| compound | symmetry | functional | electrons per atom (filled shells, Ag 4d) | band centre from the Fermi level (filled shells, Ag 4d) [eV] | electrons per atom (filled shells, Al 3p) | band centre from the Fermi level (filled shells, Al 3p) [eV] |
|---|---|---|---|---|---|---|
| CaAg8Al4 | I4/mmm, no. 139 | DFT-r2SCAN | 9.8 | -5.37 | 2.8 | -3.45 |